rev-vdW-DF2 gives atomic I adsorbed on Co/Si-terminated CoSi(100) precovered with 7.7 O per nm² (1.17 nm² cell) (remark: the surface itself rearranges; the layer rearranges into a lower form than its reference; the layer has a lower arrangement that the search missed) a shortest bond from adsorbate I to surface Si of 2.62 Å and a shortest bond from adsorbate I to surface Co of 2.65 Å. HSE06 predicts that H interstitial in amorphous Ga-Zn-O (Ga:Zn = 1:2) (remark: a learned potential made the glass; not checked against measurements; some of its traps are shallow in r2SCAN, and may ionise in a larger cell) has a standard deviation over sites of the energy as a hydroxyl beside two trapped electrons less that as a hydride (charge -1) of 0.26 eV. RPA@PBEsol//r2SCAN+rVV10 gives MoF6-adsorbed hydroxylated m-HfO2 (-111) surface, 2.3 bridging and 2.3 terminal OH groups/nm² (coverage 0.76 × 10¹⁴ cm⁻², molecular state) (remark: not checked against measurements; partly dissociated, with a bond stretched by over 18%) an adsorption energy (negative if bound) of -2.47 eV. PBE0-D3(BJ)//ωB97X-D3(BJ) predicts that the dissociative attachment process e + HfF3Cl → Cl + HfF3⁻ in the gas phase (remark: not checked against measurements) has a thermochemical threshold energy at 0 K of 4.11 eV. CCSD(T)//ωB97X-D3(BJ) gives the formation of the TiF2Cl⁺/Cl⁻ ion pair in electron collisions with free TiF2Cl2 molecules (remark: not checked against measurements; some of this molecule's thresholds have a large triples correction) a thermochemical threshold energy at 0 K of 9.72 eV. HSE06-D3(BJ)//r2SCAN+rVV10 predicts that the reaction O-H* + Mo(NtBu)2(NMe2)2 → O-Mo(NtBu)(NHtBu)(NMe2)2* (Mo(NtBu)2(NMe2)2 = bis(tert-butylimido)bis(dimethylamido)molybdenum) on amorphous Al2O3 surface with an OH density of 7.2 nm⁻² (supercell area of 2.22 nm²) (remark: not checked against measurements; one patch of a glass that a learned potential made; the product is barely a minimum; the slab has a lower form) has a reaction energy (from the separated reactants to the adsorbed products) of -1.71 eV. optB88-vdW//rev-vdW-DF2 gives the reaction 86 TiAl(s) + [Al(N(CH3)2)3]2(g) → 44 TiAl2(s) + 6 Ti2N(s) + 18 TiH2(s) + 12 TiC(s) (remark: this method missed its lab check, putting depositions too far uphill) an electronic reaction energy of -54.20 eV, a reaction free energy with each gas at 1 bar (200 °C) of -52.55 eV, a reaction free energy with each gas at 1 bar (300 °C) of -51.57 eV and a reaction free energy with each gas at 1 bar (400 °C) of -50.66 eV. TASK on r2SCAN geometries gives InGaZnO4 (R3m) with Ta on 11.1% of the Ga sites (1.4×10²¹ cm⁻³) (crystal with Ga and Zn in separate layers, periodic array of neutral dopants, at the undoped r2SCAN lattice, no spin-orbit coupling) (remark: not checked against measurements) a Fermi level above the conduction band edge (undoped host with as many electrons in jellium) of 1.814 eV. HSE06-D3(BJ)//r2SCAN+rVV10 with a ωB97M-V cluster correction predicts that the etch step (*O)(*Si)(*SiH)SiF + HF(g) + H2O(g) → (*Si)(*SiH)SiF2···*OH + H2O(g) (HF adding across the Si-O back bond, with H2O as the proton's relay; O inserted in one of its back bonds) on H-terminated Si(100)-(2×1) (one H per dimer atom) (in-plane cell area of 1.18 nm²) (remark: not checked against measurements) has a co-adsorption energy of both molecules before reaction (negative if bound) of -0.83 eV, a reaction energy (from the separated reactants to the separated products) of 0.46 eV and a reaction energy (from the separated reactants to the adsorbed products, before desorption) of -0.25 eV. PBE0-D3(BJ)//ωB97X-D3(BJ) gives gaseous InMe2(NHtBu) (name: (tert-butylamido)dimethylindium) (remark: not checked against measurements) a vertical ionization energy of 7.68 eV, an adiabatic ionization energy of 7.05 eV, an adiabatic electron affinity of 0.31 eV and an anion vertical detachment energy of 1.03 eV. HSE06 predicts that Mg on Ti's site in cubic SrTiO3 in Pm-3m (remark: a further charge may be stable) has a highest stable charge of 0.00 e and a lowest stable charge of -2 e. ωB97M-V//ωB97X-D3(BJ) gives the reactant complex of the gas-phase ligand exchange Co(tmeda)Cl2 + AlH3 → CoH(tmeda)Cl + AlH2Cl (quartet; tmeda: tetramethylethylenediamine) (remark: not checked against measurements) an enthalpy at 298 K relative to the separated reactants of -96.2 kJ/mol. r2SCAN+rVV10//PBE0-D3(BJ) predicts that the gas-phase reaction AlH(CH3)Cl → Al(CH2)Cl + H2 (remark: the same calculation in ωB97M-V missed its lab check on main-group barriers; the saddle lies below the separated products) has an activation enthalpy at 298 K (one step) of 290.4 kJ/mol. transition-state theory with Eckart tunneling on r2SCAN-D4//ωB97X-D3(BJ) predicts that the gas-phase reaction RuO4 + Si(OOH)(OSiH3)3 → RuO3(OOSi(OSiH3)3)(OH) (second reactant: a molecular model of a hydroperoxide; surface modeled: silica) (remark: not checked against measurements) has a log10 of the rate constant in cm³ molecule⁻¹ s⁻¹ (100 °C, high-pressure limit) of -24.6, a log10 of the rate constant in cm³ molecule⁻¹ s⁻¹ (200 °C, high-pressure limit) of -22.8, a log10 of the rate constant in cm³ molecule⁻¹ s⁻¹ (300 °C, high-pressure limit) of -21.5 and a log10 of the rate constant in cm³ molecule⁻¹ s⁻¹ (400 °C, high-pressure limit) of -20.6. rev-vdW-DF2//r2SCAN+rVV10 predicts that the reaction O-H* + Ru(dmbd)(CO)3 → O-Ru(CO)3(dmbd·H)* (Ru(dmbd)(CO)3 = tricarbonyl(2,3-dimethylbutadiene)ruthenium) at a full inhibitor layer of (dimethylamino)trimethylsilane (bound by SiMe3(NMe2) + H* → SiC3H9* + C2H7N; 2.8 per nm²) on amorphous SiO2 surface with an OH density of 4.1 nm⁻² (supercell area of 1.45 nm²) (remark: not checked against measurements; one patch of a glass that a learned potential made; the slab has a lower form) has a reaction energy (from the separated reactants to the adsorbed products) of 1.57 eV. r2SCAN-D4/SMD//B3LYP-D4 predicts that the aqueous cleavage of the Zr-N bond of ZrF3-NHZr(OH)3 (a cluster model of the oxidised surface of a nitride of Zr) by OH⁻ (3 further explicit waters, etchant at 1 mol/L, hydrolysis) (remark: this method missed its lab check; the change with temperature is unreliable; the metal has fewer neighbors than in many solids, so may react far more easily than its film; the metal may hold too few waters; ωB97M-V's barriers on metals are below measured ones; forms with a further bridge, which can be much lower, were left out) has a log10 of the Eyring rate per bond in s⁻¹ (80 °C, 1 mol/L of etchant) of 6.9. r2SCAN gives vacancy-mediated tungsten diffusion in TiSi2 in #70 (Ti sublattice, paired with V_Ti, lattice parameters a < b < c, rich limits at the elemental references or the onset of spontaneous vacancy formation, other compounds not considered) (remark: this method missed its lab check; diffusion in real samples may be far faster) an activation energy of diffusion with equilibrium vacancies (Ti-rich) of 9.62 eV and an activation energy of diffusion with equilibrium vacancies (Si-rich) of 8.03 eV. HSE06 predicts that oxygen vacancy near the a-Al2O3/a-InGa3Zn2O8 interface (3.2 Å deep in the a-Al2O3 layer measured from interface 1, bonded to 4 Al) (remark: one site in one model; one charge is only metastable; this method missed its lab check; includes rebonding) has a vertical level above valence band of amorphous InGa3Zn2O8 (charge 0 to +1) of 2.14 eV, a relaxation energy after the vertical transition (charge 0 to +1) of 1.76 eV and a mass-weighted displacement ΔQ between the charge states (+1/0) of 5.3 amu^½ Å. PBEsol predicts that B at the [1-10] Σ19 (116) symmetric tilt grain boundary in bcc Mo (area per solute atom of 0.61 nm²) (remark: the same calculation in r2SCAN missed its lab check) has a segregation energy from an interstitial site in bulk Mo (negative if bound) (most stable site) of -3.40 eV. HSE06+rVV10 on r2SCAN+rVV10 geometries predicts that free-standing monolayer 1H-WSe2 with two neighbouring empty Se columns (2D periodic supercell with 77 atoms) has a highest filled level relative to the vacuum of -5.61 eV and a lowest empty level relative to the vacuum of -4.37 eV. HSE06 ΔSCF on r2SCAN+rVV10 geometries predicts that a Cl atom (bonded to Si; accepting 2 H bonds from N; one of 2 alike) of intact adsorbed SiCl4 on amorphous Si3N4 with areal densities of 4.3 × 10¹⁴ NH2/cm² and 4.3 × 10¹⁴ NH/cm² (0.86 nm⁻² coverage) (remark: its lab check passed, but had no case like this; one small patch, and a learned potential made the glass; the surface is metastable, as it has a lower form; a bond of the surface opens) has a core-level Cl 2p3/2 binding energy (from the vacuum level of the adsorbate-free surface, calibrated to one measured line) of 201.93 eV. RPBE//r2SCAN+rVV10 gives an inhibitor layer of pinacolborane (bound by HBpin → BC6H12O2* + ½ H2) on bare W(110) slab (supercell area of 1.48 nm²) (remark: r2SCAN+rVV10 missed its lab check on layers' densities and losses; its electronic state is in doubt; this form may be reached only by further steps) a reaction energy per added molecule (from 2.7 to 3.4 per nm²) of 6.40 eV. B3LYP-D4/C-PCM gives TS1 for Ge–Si cleavage by HF in the SiGe cluster model Ge(OH)3-SiH3 in aqueous solution (3 further explicit waters, etchant at 1 mol/L, associative path; at this point: Ge-F forms and 2 H transfers) a Ge-Si distance (bond to the leaving group) of 2.384 Å, a magnitude of the imaginary frequency of 633 cm-1, a Ge-F distance (forming bond) of 2.483 Å and an angle between the forming bond and the bond to the leaving group of 75 degrees. rev-vdW-DF2 gives CH3N(C)CH2CN(CH3)CH3(ads) → CH3N(C)CH2CN(CH2)CH3(ads) + H(ads) on the Ni(111) surface (remark: not checked against measurements) a reaction energy (each species adsorbed separately) of -0.09 eV. LC-ωPBE-D3(BJ)/SMD//B3LYP-D4 predicts that the aqueous oxidation of the In-Sb bond of InCl2(H2O)-SbH2 (a cluster model of InSb) by H2O2 (3 further explicit waters, etchant at 1 mol/L, multistep oxidation) (remark: this method missed its lab check; in ωB97M-V/SMD it lies below a neighboring minimum, so is no barrier from that side; the vibrations don't confirm a saddle; includes the metal's uptake of water; the metal may hold too few waters) has a Gibbs energy of the third transition state relative to the separated reactants (In-Sb breaks, 25 °C) of -257.3 kJ/mol. B2GP-PLYP-D3(BJ)//ωB97X-D3(BJ) predicts that dissociative electron ionisation of an isolated CoCl(CO)3 molecule into CoCl(CO)2⁺, neutral CO and 2 outgoing electrons (remark: not checked against measurements; a ground state's spin is unsure) has a thermochemical threshold energy at 0 K of 10.07 eV. r2SCAN+rVV10 gives XeF2 on clean Ti(0001) (coverage 0.84 per nm², reacted: split into Xe (unbound) and 2 × F (on Ti), 2 Xe-F bonds opened) (remark: the slab's magnetism is unchecked; the slab's magnetism is probably much exaggerated) a shortest bond from adsorbate F to surface Ti of 2.07 Å. ωB97M-V//ωB97X-D3(BJ) gives F⁺ elimination from MoF4Cl2⁺ in vacuum to yield MoF3Cl2 (remark: not checked against measurements) a dissociation energy at 0 K of 9.48 eV. r2SCAN gives a Zn atom (neighbours O at 1.92, 2.00, 2.05 and 2.05 Å; H at 1.90 Å; nearest metal Ga at 3.00 Å; 1.9 Å from the defect) at interstitial H (charge 0; as H on metal; nearest metals Zn at 1.9 Å, In at 2.1 Å, In at 2.4 Å, Zn at 2.8 Å and In at 3.3 Å) in amorphous In-Ga-Zn oxide (In:Ga:Zn = 3:1:2) (remark: a learned potential made the glass; the structure isn't a minimum in HSE06; this form is never the stable one in HSE06) a net s spin on the atom (in its PAW sphere) of -0.006 electrons, a net p spin on the atom (in its PAW sphere) of -0.007 electrons and a net d spin on the atom (in its PAW sphere) of 0.055 electrons. LAK ΔSCF on r2SCAN geometries predicts that the O atom (of those within 4 Å) whose 1s level changes most at an O vacancy (charge +2) in amorphous phase of In-Ga-Zn-O with 2:3:1 cation stoichiometry (remark: not checked against measurements; a learned potential made the glass; without the cell's charged background, about 0.2 eV higher per unit of positive charge; some sites include a lasting rearrangement of the glass) has a core-level O 1s binding-energy shift (relative to its element's mean in the defect-free film, mean over 7 sites) of 0.21 eV, a core-level O 1s binding-energy shift (relative to its element's mean in the defect-free film, lowest of 7 sites) of -0.39 eV and a core-level O 1s binding-energy shift (relative to its element's mean in the defect-free film, highest of 7 sites) of 0.81 eV. r2SCAN+rVV10//rev-vdW-DF2 predicts that the Langmuir–Hinshelwood step NH3* + Br* → NH2* + HBr* on the Si-terminated (10-11) plane of hexagonal-phase MoSi2 (remark: not checked against measurements; the surface itself rearranges) has a reaction energy (each species adsorbed separately) of 1.00 eV. r2SCAN predicts that a magnesium substitutional in cubic diamond (C) (q = -2) has an on-site force constant of Mg (in any direction) of 33.3 eV/Å².